{"compound": "intermetallic Zn2PbBi", "space_group": "No. 6", "method": "DFT-PBEsol", "calculated energy gap [eV]": 0.00}
{"compound": "1T-TaSe2", "system": "under 2 GPa", "method": "r²SCAN+rVV10", "mean density of states in a window of roughly ±0.2 eV centred on EF [states/eV per atom]": 0.436, "Fermi-surface average of vF [10⁵ m/s]": 6.208}
{"compound": "GeSi11", "space_group": "No. 25", "method": "DFT-PBE", "unit cell dimension a [angstrom]": 3.889, "unit-cell edge length b [angstrom]": 11.67, "lattice parameter c [angstrom]": 5.490, "volumetric mass density [g/cc]": 2.542, "average nearest-neighbor distance ⟨dNN⟩ [angstrom]": 2.374}
{"compound": "fluorite-type SrCl2", "experimental value": "a = 6.98 Å (C1 (fluorite or antifluorite type)), density 3.052 g/cm³ (fluorite, 300 K, X-ray)", "method": "DFT-PBE", "unit cell dimension a [angstrom]": 7.039, "volumetric mass density [g/cc]": 3.018, "average nearest-neighbor distance ⟨dNN⟩ [angstrom]": 3.048}